DFT results

formula & symmetry & case & theory & remark & surface formation energy [J/m^2] \\
\hline
Cu2SnS3(010) & No. 9 & 5.8-Å-thick slab & PBE & - & 0.38 \\
VWSi4(010) & No. 65 & 15.6-Å-thick slab & PBEsol & - & 2.59 \\
ordered Cd0.2Zn0.8S0.8Te0.2(010) & No. 160 & 8.0-Å-thick slab & PBEsol & doubtful: it includes the strain energy of another functional's geometry & 0.37 \\
2H-AlP(11-20) & - & 3.9-Å-thick slab & SevenNet-l3i5 (machine-learned potential) & - & 0.71 \\